At the PBEsol+DMFT level, Al5CuMn4 [P4/mmm] shows a highest long-lived on-site d-electron moment in the paramagnetic (PM) phase of 2.248 μB and a maximum instantaneous local moment of a d shell of 2.751 μB.
According to PBEsol+DMFT, a Ni-for-Fe substitution (NiFe) in Co7Fe [Fm-3m] (1 in 4) has a highest long-lived on-site d-electron moment in the paramagnetic (PM) phase of 1.698 μB and a maximum instantaneous local moment of a d shell of 2.336 μB.
At the PBEsol+DMFT level, a Pd-for-Mn substitution (PdMn) in AlMn2B2 MAB phase (1 in 10) shows a highest long-lived on-site d-electron moment in the paramagnetic (PM) phase of 0.711 μB and a maximum instantaneous local moment of a d shell of 1.951 μB.
According to PBEsol+DMFT, the (10-10) surface of layered LiMoO2 [R-3m] (5.6 Å film) has a highest long-lived on-site d-electron moment in the paramagnetic (PM) phase of 0.385 μB, a maximum instantaneous local moment of a d shell of 1.742 μB and a quasiparticle mass renormalization of 1.229.